Calculated properties

When Li3SbSe4 (space group I-42m) is calculated with GGA-PBEsol, the ΔHf is -0.7 eV/atom. When rhombohedral Al₅N₂P₃ (space group R3m, no. 160) is calculated with GW (G0W0@r²SCAN), the calculated electronic band gap is 1.2 eV. We ran HSE on monoclinic Be₃ZnSeTe₃ (space group Pm, no. 6) (biaxially strained by -2% in the (100) plane) (remark: without LO-TO splitting) and found that its highest Γ-point phonon frequency is 544 cm-1. We ran HSE on rhombohedral PtCoO₂ (space group R3̄m, no. 166) (+1.5% shear, axes [11̄00] and [112̄0]) and found that its average DOS within approximately ±0.2 eV of the Fermi level is 0.063 states/eV per atom, its strain energy per atom is 0.275 meV atom⁻¹ and its shear stress σs is 0.819 GPa. When monoclinic CuNiGe₃O₈ (space group Cm, no. 8) is calculated with r²SCAN+rVV10, the volume per atom is 10 A^3/atom. We ran GGA-PBEsol on tetragonal Zr₂RuSi₂ (space group P4/mbm, no. 127) and found that its bulk resistivity at room temperature is 48 μΩ cm. When tetragonal TiVAl₂ (space group I4/mmm, no. 139) is calculated with OFR2, the average DOS within approximately ±0.2 eV of the Fermi level is 0.651 states/eV per atom and the Fermi-surface average of vF is 3.507 10⁵ m/s. When triclinic ordered NaCd₀.₅Zn₁.₅Al₀.₅Ga₀.₅Te₄ (space group P1, no. 1) is calculated with LDA, the electron effective mass is 0.12 mₑ. When tetragonal RbNbO₃ (space group P4mm, no. 99) is calculated with r²SCAN (remark: without LO-TO splitting), the highest Γ-point phonon frequency is 855 cm-1. When monoclinic Rh₃AgGa₂ (space group P2/m, no. 10) is calculated with r²SCAN, the lowest optical phonon frequency at Γ (imaginary shown as negative) is 46.26 cm-1. We ran BEEF-vdW on monoclinic AuCd₂InSe₄ (space group Cm, no. 8) and found that its ΔHf is -0.4 eV/atom. We ran HSE on trigonal ordered WSe₁.₂₅Te₀.₇₅ (space group P3m1, no. 156) and found that its calculated smallest valence-to-conduction band gap at the same k-point is 0.860 eV. When rhombohedral CsSbTe₂ (space group R3m, no. 160) is calculated with PBEsol+D3(BJ) (remark: doubtful: it includes the strain energy of another functional's geometry), the ΔHf is -0.5 eV/atom. When hexagonal VRuGe (space group P6̄m2, no. 187) is calculated with r²SCAN, the volume per atom is 14 A^3/atom. We ran r²SCAN+D3(BJ) on vulcanite CuTe (biaxially strained by +3% in the (001) plane) (remark: without LO-TO splitting) and found that its highest Γ-point phonon frequency is 189 cm-1. We ran GGA-PBEsol on Ba2AlTaO6 (space group Fm-3m) and found that its volume per atom is 13 A^3/atom. We ran GGA-PBEsol on trigonal Sr₃Ag₂Mg₂P₄ (space group P3̄m1, no. 164) and found that its bulk elastic modulus is 61 GPa. We ran r²SCAN on MgZn2SSeTe (space group P1) (remark: doubtful) and found that its hole conductivity effective mass (directional harmonic mean) is 0.597 mₑ. When trigonal ordered PtSe₁.₂Te₀.₈ (space group P3m1, no. 156) is calculated with r²SCAN+D3(BJ), the lowest optical phonon frequency at Γ (imaginary shown as negative) is 22.00 cm-1. We ran HSE06+D3 on monoclinic PtSeSO₈ (space group Cm, no. 8) and found that its volume per atom is 14 A^3/atom. We ran HSE on trigonal ordered Cd₀.₅Zn₀.₅S (space group P3m1, no. 156) ((0001) biaxial strain, ε∥ = +2%, ε⊥ = 0) and found that its calculated electronic band gap is 2.3 eV. We ran GGA-PBEsol on Ga3GeCN3 (space group Pm) (at 4.5 GPa) (remark: without LO-TO splitting) and found that its highest Γ-point phonon frequency is 757 cm-1. When tetragonal Mg₄NiTl (space group I422, no. 97) is calculated with HSE, the volume per atom is 20 A^3/atom. When rhombohedral ordered Mg₀.₂₅Cd₀.₇₅Ge₂ (space group R3̄m, no. 166) is calculated with PBEsol+D3(BJ) (remark: doubtful: it includes the strain energy of another functional's geometry), the mixing energy relative to MgGe₂ and CdGe₂ in the R3̄m structure is 8.837 meV atom⁻¹.